Computed values

## titanium(II) oxide (P-6m2, hexagonal), (11-20) slab, d_slab = 5.6 Å
DFT (LDA) results
remark: doubtful: it includes the strain energy of another functional's geometry
surface energy: 2.76 J/m^2